First-principles data

LAK on r²SCAN geometries predicts that a Zn atom (bonded to 4 O; 3.55 Å from the defect) at an O vacancy holding one H (charge +1; as H on metal; the missing O was bonded to 4 In and 1 Zn; nearest metals Zn at 1.9 Å, In at 2.4 Å, In at 2.6 Å, In at 2.8 Å and In at 2.8 Å) in amorphous InZnO_x (In/Zn = 5/1) (remark: such values missed their lab check; a learned potential made the glass) has a ⁶⁷Zn quadrupolar coupling constant C_Q of 18.1 MHz. harmonic transition-state theory on RPBE//rev-vdW-DF2 predicts that the reaction SiH3N(CH3)2* → N(CH3)2* + SiH3* on Si-terminated IrSi(011) (axes b < a < c) precovered with 3.8 PF3 per nm² (1.57 nm² cell) (remark: only an estimate, as no saddle converged; may be too fast, as any rise to the separated fragments isn't counted; the reactant is unbound in this method, so this means little) has a lg(k_fwd/s⁻¹) at 200 °C of 2.9, a lg(k_fwd/s⁻¹) at 300 °C of 4.7 and a lg(k_fwd/s⁻¹) at 400 °C of 6.0. r²SCAN+rVV10 predicts that an isolated Cu adatom on Mo(110) whose top layer contains Sb at a fraction of 1/4 (remark: a lower site may have been missed; the added element's arrangement is assumed) has a nearest-neighbour distance to Mo at the saddle point for the most facile hop of 2.40 Å, a height h at the TS of the most favorable hop, above the top atom of the clean surface of 1.72 Å, a q_Bader at the saddle point of the easiest hop of -0.10 e and a magnitude of the adatom's Hirshfeld spin moment at the transition state of the lowest-barrier hop of 0.00 μB. r²SCAN+rVV10 gives trimethylaluminum on Si(100)(2×1) with each dimer atom capped by one F (intact molecule, surface coverage 0.85 nm^-2) (remark: at best metastable, as a reacted form is lower in r2SCAN+rVV10) a substrate deformation energy E_def,sub of 0.18 eV, a ΔE_def of the adsorbate of 0.07 eV, an interaction energy of the strained adsorbate and surface in the distortion/interaction analysis of -0.88 eV and a ΔE_c,nl on adsorption (nonlocal dispersion term) of -0.38 eV. RPBE//rev-vdW-DF2 predicts that the reaction Ta(CH3O)3* → Ta(CH3O)2* + CH3O* on Al-terminated Al3Ta(110) (remark: this method puts whole depositions too far uphill) has a ΔE of reaction with adsorbates at infinite separation of 0.09 eV. r²SCAN+rVV10 predicts that the reaction O-H* + Mo(C6H6)2 → O-Mo(C6H6)(C6H6·H)* at a full inhibitor layer of acetic acid (bound by AcOH + OH* → C2H3O2* + H2O; 3.4 per nm²) on amorphous SiO2 surface with an OH density of 4.1 nm⁻² (in-plane cell area 1.45 nm²) (remark: one patch of a glass that a learned potential made; the slab has a lower form) has a H–C distance between the reacting atoms in the transition state of 1.38 Å, a Mo–O distance between the reacting atoms in the transition state of 2.62 Å, an O–H distance between the reacting atoms in the transition state of 1.30 Å and a Mo–C distance between the reacting atoms in the transition state of 2.31 Å. HSE06 on r²SCAN+rVV10 geometries gives AlN in the NaCl (B1) structure containing 12.5% magnesium and 12.5% silicon on the metal sites (no applied stress, one SQS realization with cell contents Al36Mg6Si6N48) (remark: not checked against measurements) a VBO vs. wurtzite phase, anion-site alignment of 0.06 eV and a conduction-band offset relative to the wurtzite phase, aligned at the anions of 0.74 eV. rev-vdW-DF2 predicts that Ir(hfac)(CO)* dissociation to Ir(CO)* + hfac* on the (111) facet of iridium (hfac: hexafluoroacetylacetonate) (remark: this method missed its lab check; DFT didn't follow the whole path) has an activation energy from the adsorbed reactant of 0.68 eV. B2GP-PLYP-D3(BJ)//ωB97X-D3(BJ) predicts that the gas-phase dissociation Rh(Me-amd)(cod) → Rh(Me-amd) + cod (Me-amd: N,N'-dimethylacetamidinato, cod: 1,5-cyclooctadiene) (remark: not checked against measurements; a ground state's spin is unsure; spin-contaminated) has a bond dissociation energy (BDE) at 0 K of 4.28 eV. r2SCAN gives In-doped β-Ga2O3 (C2/m, 1.67% of Ga sites substituted, 6.3×10²⁰ cm⁻³) (ordered neutral dopants, site CN = 6 (O neighbors), undoped-host lattice (r2SCAN), w/o SOC) (remark: not checked against measurements) an rms electron–defect scattering matrix element of the dopant multiplied by supercell volume Ω, for q = 0.56 Å⁻¹ at 0.92 eV from the conduction band edge of 23 eV Å³. HSE06 on r²SCAN+rVV10 geometries gives a free-standing ZrO2 slab (parent phase: cubic Fm-3m, orientation: (110), cation layers: 5) (both faces clean, not allowed to lower its symmetry) (remark: not checked against measurements) an energy of the uncleaved crystal above the bulk monoclinic phase (space group P21/c) of 169.9 meV per cation. HSE06 on r²SCAN geometries predicts that an O atom (bonded to 2 In and 1 Ga; 2.61 Å from the defect) at an O vacancy holding one H (charge +1; as H on metal; the missing O was bonded to 4 In; nearest metals In at 2.1 Å, In at 2.3 Å, In at 2.3 Å, In at 2.5 Å and Ga at 3.5 Å) in a-In–Ga–Zn–O with cation ratio In:Ga:Zn = 3:1:2 (remark: such values missed their lab check; a learned potential made the glass) has a C_Q(¹⁷O) of 5.63 MHz. rev-vdW-DF2//r²SCAN+rVV10 gives pyridine adsorbed on amorphous Al2O3 with 7.2 OH per nm² (intact molecule, surface coverage 0.90 nm^-2) (remark: not checked against measurements; one small patch, and a learned potential made the glass; the surface is metastable, as it has a lower form) an E_ads (negative for stable adsorption) of -1.35 eV. HISS predicts that V_O–S complex near the a-HfO2/a-In2O3 interface (0.6 Å into the a-In2O3 from interface 1) (remark: one site in one model; the glass itself may hold the carrier; the passivant doesn't stay bonded at the defect; includes a wider rearrangement of the stack; the same calculation in HSE06 missed its lab check) has an ε(+4/+2) − E_VBM, a-In2O3 of 2.25 eV. ωB97X-D3(BJ) predicts that gaseous AlHI (name: hydridoiodoaluminium) has a zero-point energy correction of 0.171 eV. HSE06 on r²SCAN+rVV10 geometries predicts that cation-anion co-doped m-ZrO2 (P21/c), Y on 12.5% of cation sites, F on 6.25% of anion sites (no applied stress, one SQS realization with cell contents Zr28Y4O60F4) (remark: not checked against measurements) has a shift of the highest occupied level from its position in the polar Pca2_1 phase, using anion alignment of -0.02 eV and a CBM relative to the polar Pca21 phase's CBM, anion-aligned of -0.16 eV. PBEsol gives a rutile (110) TiO2/SiO2 SL (1 and 1 cation planes in turn, stress-free, space group Pmm2, the ideal rutile cell's axes a ≤ b) (remark: the same calculation in PBEsol on the r2SCAN+rVV10 structure missed its lab check) an aa component of the electronic dielectric tensor of 5.36, an ε_∞ along b of 5.36 and an optical dielectric constant along the c axis of 6.19. HSE06 predicts that Ba on In's site in ZnInGaO4 (R3m) (with the pure elements as reservoirs) (remark: not checked against measurements) has a formation energy ΔE_f with the Fermi level at the center of the bandgap of 0.76 eV, a thermodynamically stable charge state at E_F = E_VBM + E_g/2 of -1 e, a defect formation energy at the valence band maximum (q = 0) of 1.96 eV and a defect formation energy at the valence band maximum (q = -1) of 2.28 eV. r²SCAN on r²SCAN+rVV10 geometries gives a surface O atom (bonded to Al, and to Mo of the adsorbate; level with the adsorbate-free surface's top heavy atom) beside the adsorbed product of the step O-H* + MoO2Cl2 → O-MoO2Cl* + HCl on AlN(10-10) with coadsorbed OH and H, one on each first-layer Al and N atom, respectively (surface coverage 1.08 nm⁻²) (remark: the surface is metastable, as it has a lower form; the product may have lower forms) a ground-state q_Bader(O) of -1.30 e and a Bader charge of O with the core hole (hole charge included) of -0.79 e. ωB97M-V//ωB97X-D3(BJ) gives gaseous GeHMeCl (name: chlorohydrido(methyl)germanium) (remark: not checked against measurements) a first vertical ionization energy of 8.41 eV, an adiabatic IE of 7.37 eV, an electron affinity at the fixed neutral geometry of 1.31 eV, an adiabatic electron affinity EA_ad of 2.15 eV and a vertical detachment energy of the anion of 2.73 eV. a collision-limit estimate on PBE0-D3(BJ) gives the gas-phase reaction Mo(CO)5(CNMe) → Mo(CO)4(CNMe) + CO (CNMe: methyl isocyanide) (remark: not checked against measurements) a log₁₀ of the upper-bound high-pressure-limit rate coefficient in s⁻¹ at 200 °C of 0.5, a log₁₀ of the upper-bound high-pressure-limit rate coefficient in s⁻¹ at 300 °C of 3.8 and a log₁₀ of the upper-bound high-pressure-limit rate coefficient in s⁻¹ at 400 °C of 6.1. r²SCAN+rVV10 predicts that a surface Ti atom (bonded to 5 O, and to Br of the adsorbate; 0.5 Å below the adsorbate-free surface's top heavy atom) beside reacted HBr (split into Br (on Ti) and H (on O)) on bare TiO2 anatase (101) surface (surface coverage 0.86 nm⁻²) (remark: other products may be lower) has a shortest Ti–O bond length of 1.81 Å, a maximum bond distance r_max(Ti–O) of 2.11 Å and a surface–adsorbate Ti–Br bond length of 2.48 Å. r²SCAN+rVV10 predicts that polar orthorhombic (Pca21) ZrO2 with Ca on 3.12% of the cation sites and compensating vacancies on 1.56% of the O sites ((001) film at 0% biaxial strain, one quasi-random Zr31CaO63 cell, uniform polarization reversal with the polar and spacer layers swapping roles) has a V‡ per cation site of 34.12 Å^3 and a theoretical band-gap energy (at the transition state) of 4.19 eV. r2SCAN gives B substituting for Si at the coincidence interface of B20 CoSi(001) with Ta-terminated WC-type TaN(0001) (1 solute per 1.54 nm², 8:21 surface unit cell match, twist angle 0°, TaN strain -0.5% and -1.5%) (remark: not checked against measurements; an idealized interface, with no sites tried inside the TaN; the host has moments that may be an artifact; the interface was relaxed in a higher electronic state; the conductor would break within itself first) an E_seg^FS, substitutional solute from bulk CoSi to the CoSi fracture surface (negative = bound) of -0.27 eV. harmonic transition-state theory on RPBE//rev-vdW-DF2 gives the reaction CH2CHCCH2O* + O* → CHCHCCH2O* + OH* on Ru(10-11) a log10 k_fwd (s⁻¹ per site, unit coverages) at 200 °C of 0.5, a log10 k_fwd (s⁻¹ per site, unit coverages) at 300 °C of 2.8, a log10 k_fwd (s⁻¹ per site, unit coverages) at 400 °C of 4.3 and a log10(k_rev/s⁻¹) at 300 °C, per site at unit coverages of 5.8. a collision-limit estimate on PBE0-D3(BJ) gives the gas-phase reaction MoBr3 → MoBr2 + Br (remark: not checked against measurements) a log₁₀ of the upper-bound high-pressure-limit rate coefficient in s⁻¹ at 200 °C of -18.5, a log₁₀ of the upper-bound high-pressure-limit rate coefficient in s⁻¹ at 300 °C of -12.3 and a log₁₀ of the upper-bound high-pressure-limit rate coefficient in s⁻¹ at 400 °C of -7.9. LDA on r²SCAN geometries gives shear displacement of 1/6[11-2] across the (111) slip plane in tetragonal TiAl (titanium aluminide) (P4/mmm, no. 123) (ε_zz = +3% (z ∥ plane normal), enthalpy at the corresponding fixed σ_zz) (remark: not checked against measurements) a γ_usf with in-plane atomic positions held fixed and relaxation along the plane normal of 284 mJ/m² and a generalized stacking fault energy (GSFE) at the end of the slip path, relaxed only normal to the fault plane of 186 mJ/m². HSE06+rVV10 on r²SCAN+rVV10 geometries predicts that one Zn atom on defect-free freestanding single-layer GaS (remark: not checked against measurements) has a barrier to cross the sheet from its landing position of 1.93 eV. B2GP-PLYP-D3(BJ)//ωB97X-D3(BJ) predicts that the gas-phase dissociative electron attachment e⁻ + GaCl(OMe) → GaCl + OCH3⁻ (remark: not checked against measurements) has a thermochemical threshold at 0 K of 0.03 eV. CCSD(T)//ωB97X-D3(BJ) gives the gas-phase dissociative electron attachment e⁻ + BCl2(OH2) → BCl2⁻ + H2O (remark: not checked against measurements) a thermochemical threshold at 0 K of -1.14 eV. scalar-relativistic r²SCAN gives a two-atom system of uncharged Zn and Mo in free space (spin-polarized (unrestricted), lowest state found) a N↑ − N↓ at 2.2 Å separation of 6, a N↑ − N↓ at 2.4 Å separation of 6 and a N↑ − N↓ at 2.6 Å separation of 6. RPBE ΔSCF on r²SCAN+rVV10 geometries gives a surface Si atom (bonded to 4 Ni and Si, and to Br of the adsorbate; 0.1 Å above the adsorbate-free surface's top heavy atom; one of 2 alike) beside reacted Br2 (split into 2 × Br (on Si)) on clean NiSi(010) (Pnma setting, b the shortest axis) (surface coverage 0.89 nm⁻²) (remark: its lab check passed, but had no case like this; the thin slab distorts; the surface is metastable, as it has a lower form; other products may be lower) a binding energy of the Si 2p3/2 photoemission line (zero at the Fermi level, calibrated using one measured line) of 99.82 eV and an E_B(Si 2p3/2) − E_B(substrate Si 2p3/2) of 0.14 eV.